Calculated properties

1. Al4Co2Ru3Nb in P4mm, (110) facet, thickness t = 6.4 Å: HSE06 (remark: doubtful) DOS near EF (about ±0.2 eV) 0.366 states/eV per atom
2. Cu4AgNi3 in Pmm2, neutral antisite nickel on the silver sublattice, 32-atom supercell: r²SCAN mean outward displacement of first-shell atoms from the defect site -0.062 angstrom, largest atomic shift in the host crystal 0.100 angstrom